Simulation summary

LDA run on ScAlZrO₅ (space group Amm2, #38), P = 6 GPa finished: direction-averaged hole mass m_h (harmonic mean) = 1.565 m_0
RPBE run on MgCdGe₂P₄ (space group I-4, #82), under biaxial strain of +2.4% in the (001) plane finished: direction-averaged hole mass m_h (harmonic mean) = 0.214 m_0, ΔE vs. the undeformed cell = 6.584 meV per atom, average in-plane stress (tensile positive) = 1.864 GPa
PBE run on ScB₃O₆ (space group C2, #5) finished: direction-averaged hole mass m_h (harmonic mean) = 2.259 m_0, Voigt–Reuss–Hill shear modulus = 23.84 GPa, Young's modulus (Voigt–Reuss–Hill average) = 65.43 GPa
PBE run on ScGaAl₂O₆ (space group R3, #146) (remark: doubtful) finished: direction-averaged hole mass m_h (harmonic mean) = 1.661 m_0
r²SCAN run on GeMgO₂ (space group P2₁/m, #11), fixed SnMgO₂ cell finished: direction-averaged hole mass m_h (harmonic mean) = 1.186 m_0
PBE run on BaSrSb₄O₁₂ (space group P2/m, #10), under biaxial strain of -0.75% in the (001) plane (remark: doubtful) finished: direction-averaged hole mass m_h (harmonic mean) = 5.359 m_0
LDA run on Zr₃Si₃N₈ (space group R3, #146), fixed Ge₃Si₃N₈ cell finished: direction-averaged hole mass m_h (harmonic mean) = 2.167 m_0
r²SCAN run on CaSrZr2O6 (space group P4/mmm) (remark: doubtful) finished: direction-averaged hole mass m_h (harmonic mean) = 1.285 m_0